compound; symmetry; system; method; result
NbMoS₂Se₂; C2/m; freestanding sheet, 1-layer; r2SCAN+D3(BJ); "average nearest-neighbor distance ⟨dNN⟩ 2.460 Å; vertical distance between the top and bottom atoms 3.417 Å; lattice parameter a 3.335 Å; cell length b 5.763 Å"
Hf₂CuGe; P2₁/m; (001) surface, film thickness 14.0 Å; PBEsol; "average nearest-neighbor distance ⟨dNN⟩ 2.528 Å; slab thickness d between the centres of the outermost atoms 11.96 Å; minimum interatomic distance 2.401 Å"
SmRh; Pm3̄m; (110) surface, film thickness 4.8 Å; PBEsol; "average nearest-neighbor distance ⟨dNN⟩ 2.758 Å; slab thickness d between the centres of the outermost atoms 2.791 Å; minimum interatomic distance 2.758 Å"
La₃Bi₂Se; P3̄m1; (101̄0) surface, film thickness 15.7 Å; PBEsol; "average nearest-neighbor distance ⟨dNN⟩ 3.071 Å; slab thickness d between the centres of the outermost atoms 14.46 Å; minimum interatomic distance 2.822 Å"